PET-OMat-S (machine-learned potential) run on Hf7TiC8 (space group R-3m), Zr substituting for Hf (site 2 of 4), 1 in 21 finished: ΔE_sub = 0.21 eV